Simulation summary

An ultrathin sheet of trigonal WSeTe in P3̄m1, #164 (1 layer) was studied in r2SCAN+D3(BJ) (remark: doubtful), where its electron affinity equals 4.01 eV.

Within vdW-DF-cx, a film, in (101̄0) orientation, of gallium nitride (about 11 Å thick, with Al for the outermost Ga) is found to have an electron affinity of 3.82 eV.

Within LAK, the (11-20) surface of InGaP2 in P3m1 (10.0 Å film) is found to have an electron affinity of 3.68 eV.

the (112̄0) rhombohedral ordered Cd₀.₅Zn₀.₅Se surface in R3m, #160 (6.2 Å film) was studied in HSE06@PBE, where its electron affinity equals 3.70 eV.

The (110) surface of LiF in Fm-3m (12.9 Å film) was studied in PBE, where its electron affinity equals 1.09 eV. Experiment gives LiF (Fm-3m) an electron affinity of 1 eV (nanostructure, 15 nm nanocrystalline film on Si(001), not epitaxial, (e).

Within PBE, the (100) monoclinic ordered PbS₀.₈Se₀.₂ surface in C2/m, #12 (12.3 Å film) is found to have an electron affinity of 3.79 eV.

the (100) tetragonal ordered AlP₀.₅As₀.₅ surface in P4̄m2, #115 (13.9 Å film) was studied in PBE, where its electron affinity equals 4.54 eV.

the (112̄0) trigonal ordered Cd₀.₅Zn₀.₅S₀.₅Se₀.₅ surface in P3m1, #156 (4.1 Å film) was studied in PBE, where its electron affinity equals 3.63 eV.

the (010) monoclinic ordered Ge₀.₅Si₀.₅O₂ surface in Pc, #7 (21.4 Å film) was studied in HSE06@PBE, where its electron affinity equals 4.74 eV.

An ultrathin sheet of monoclinic ordered SnPtS₁.₅Se₂.₅ in Pm, #6 (2 layers) was studied in rVV10 (remark: doubtful), where its electron affinity equals 4.93 eV.

the (010) monoclinic zirconia surface in P2₁/c, #14 (7.8 Å film) was studied in LDA, where its electron affinity equals 1.82 eV. In the lab, ZrO2 (phase not stated) shows an electron affinity of 2.4 eV.

the (010) monoclinic Sn₂SiGe₃ surface in Cm, #8 (4.2 Å film, hydrogen-capped) was studied in PBEsol+D3(BJ), where its electron affinity equals 3.19 eV.